Computed values

MS-PBEl run on La2Ni3Pd4 in Fmmm finished: calculated band gap = 0.0 eV
HISS run on HfNi6Sb in P4/mmm, Zr substituting for Hf, 1 in 4 finished: density of states within about 0.4 eV of the Fermi level = 0.329 states/eV per atom
r2SCAN run on TaNbMoMn in P4mm finished: lattice constant a = 3.139 Å, lattice constant c = 6.288 Å, density = 11.38 g/cm³, mean distance to the nearest neighbour = 2.702 Å, shortest distance between two atoms = 2.684 Å
PBEsol+SOC run on LiCe2O3H in Immm, #71, (1 0 0) face, thickness t = 3.4 Å finished: work function = 2.1 eV